Formula	Space group	Method	Result
Ti5CN4	Immm	DFT-r2SCAN	carbon electric field gradient (Vzz) 0.26 ×10²¹ V/m²; quadrupole asymmetry parameter for carbon 0.25
HfMn4Ge6	Fmm2	DFT-r2SCAN	computed bandgap 0.00 eV
KMgCl3·6H2O	C2/c	DFT-r2SCAN	chlorine 3p occupation number per atom 5.7; centre of gravity of the occupied Cl 3p states with respect to the top of the valence band -0.21 eV
Rb3CePu3S8	R-3m	r²SCAN+rVV10	Ce-projected spin moment magnitude from a calculation with spin-orbit coupling 0.66 μ_B; Pu-projected spin moment magnitude from a calculation with spin-orbit coupling 4.41 μ_B; total spin mag. moment incl. SO coupling 14.54 μB per formula unit
Ba2AcIrO6	C2/m	DFT-r2SCAN	ΔHf -2.47 eV/atom
La2ZnCrO6	P-1	r²SCAN+U	computed direct band gap 0.99 eV
La2Pt4CuSi3	P-4m2	DFT-r2SCAN	mean interband ε″ (800–2500 nm) 31
SbClF8	P-1	r²SCAN+rVV10	electron density-of-states effective mass 2.9 mₑ; Nc at 300 K 1.2e+20 cm⁻³; energy separation to the next conduction band 0.05 eV; mh* 28 mₑ; valence-band density-of-states effective mass 23 mₑ; VB effective density of states at 300 K 2.7e+21 cm⁻³